Simulation summary

Task: estimate the r2SCAN result for RbSO4F (P-1).
Answer: volumetric mass density 3.08 g/cm3, decomposition energy (negative if stable) 287 meV/atom and cohesive energy 3.69 eV per atom

Task: estimate the r²SCAN+rVV10 result for Rb$_{5}$AuP$_{2}$ (R-3m).
Answer: net magnetic moment μ 0.00 μB/atom